harmonic transition-state theory on RPBE//rev-vdW-DF2 run on CpRu(CO)2Et* → CpRu(CO)2(C2H4)* + H* on Ru(0001) with 7.5 NH per nm² preadsorbed, lateral cell area: 1.59 nm² (remark: the layer has a lower arrangement that the search missed; may be too fast, as any rise to the separated fragments isn't counted; the reactant is unbound in this method, so this means little) finished: log10 k_fwd (s⁻¹) at 200 °C = -2.6, log10 k_fwd (s⁻¹) at 300 °C = -0.1, log10 k_fwd (s⁻¹) at 400 °C = 1.7
harmonic transition-state theory on rev-vdW-DF2 run on elementary step Ir(acac)(CO)2(ads) → Ir(acac)(CO)(ads) + CO(ads) on NH-precovered Ir(111) (3.7 NH/nm²), 1.61 nm² cell, acac: acetylacetonate (remark: this method missed its lab check on clean surfaces' barriers; the layer has a lower arrangement that the search missed; the search may have missed a lower arrangement of the layer; may be too fast, as any rise to the separated fragments isn't counted) finished: log10 k_fwd (s⁻¹) at 200 °C = 5.9, log10 k_fwd (s⁻¹) at 300 °C = 7.2, log10 k_fwd (s⁻¹) at 400 °C = 8.1, base-10 logarithm of the reaction probability per incident gas molecule at 300 °C, if not blocked by the layer = 0.0